product complex of the gas-phase ligand exchange Mo(CH2CHCH2)Cp(CO)2 + GeH4 → MoHCp(CO)2 + GeH3CH2CHCH2, total electron spin 0 | ωB97X-D3(BJ) | Mo–C separation for the bond that undergoes scission in the reaction 2.25 Å | Mo–C Mayer BO (bond cleaved in the reaction) 1.46 | Ge–H separation for the bond that undergoes scission in the reaction 3.20 Å | Ge–H Mayer BO (bond cleaved in the reaction) 0.00 | separation of the molybdenum and hydrogen atoms between which the reaction forms a bond 1.76 Å | Mo–H Mayer BO (bond made in the reaction) 0.52
Mo(CH2CHCH2)4 + HCl → Mo(CH2CHCH2)3Cl + CH3CHCH2 protolysis transition state in the gas phase, singlet PES, step 2/2 | ωB97X-D3(BJ) | Mo–C separation for the bond that undergoes scission in the reaction 2.52 Å | Mo–C Mayer BO (bond cleaved in the reaction) 0.96 | H–Cl separation for the bond that undergoes scission in the reaction 3.43 Å | H–Cl Mayer BO (bond cleaved in the reaction) 0.00 | separation of the molybdenum and chlorine atoms between which the reaction forms a bond 4.07 Å | Mo–Cl Mayer BO (bond made in the reaction) 0.05